[r2SCAN + one-dimensional multiphonon theory with HSE06 coupling] monoclinic HfO2, H_{i}-N_{i} associate, net spin 0 μB at charge 0 and 1 μB at charge -1 (remark: one charge is never the lowest (negative U); the host also self-traps holes; other routes probably dominate; such values missed their lab check badly, and real capture can be far faster): direct MPE hole capture cross section at 300 K (initial charge -1) = 1e-17 cm²
[HSE06 + one-dimensional multiphonon theory] beta-Si3N4, V_{N} defect, on the N site with 3 Si neighbours at a mean 1.74 Å, net spin 1 μB at charge 0 and 0 μB at charge -1, in a metastable form at charge 0 (remark: from an extrapolated curve; other routes probably dominate; such values missed their lab check badly, and real capture can be far faster): electron trapping cross-section at 300 K, direct multiphonon mechanism, trap charge 0 before capture = 2.2e-23 cm², electron trapping cross-section at 150 K, direct multiphonon mechanism, trap charge 0 before capture = 9.3e-24 cm², electron trapping cross-section at 450 K, direct multiphonon mechanism, trap charge 0 before capture = 8.4e-23 cm², electron capture coefficient C_n at 300 K by direct multiphonon capture, initial charge state 0 = 3e-16 cm³/s, thermal activation energy of σ_n near 300 K, electron capture at q = 0 = 0.06 eV